[ωB97M-V//r2SCAN+rVV10] α-cristobalite SiO2(101) with 4.9 NH2 per nm², reaction N-H* + HfCl4 → N-HfCl3* + HCl, 1.63 nm² cell (remark: r2SCAN+rVV10 missed its lab check on barriers; the slab has a lower form; the surface is metastable, as it has a lower form): activation barrier (from the adsorbed state) = 1.32 eV, transition-state energy (relative to the separated reactants) = -0.52 eV
[rev-vdW-DF2//r2SCAN+rVV10] H-covered Si(001)-2×1 with rebonded SB steps, reaction Si2H6(g) + H* → Si2H5* + H2(g) (exchange with a surface group; the molecule's Si atom gives one of its own H atoms to the leaving group, and takes the surface's) at a surface Si atom that is rebonded to a step, 4.73 nm² cell (remark: not checked against measurements): activation barrier (from the adsorbed state) = 2.06 eV, transition-state energy (relative to the separated reactants) = 1.66 eV, reverse barrier (from the adsorbed products) = 2.08 eV, overall barrier (largest rise from any state to a later one, desorption included) = 2.06 eV